{"formula": "S2Zr", "case": "sheet", "xc": "WC", "CBM depth below vacuum [eV]": 5.3}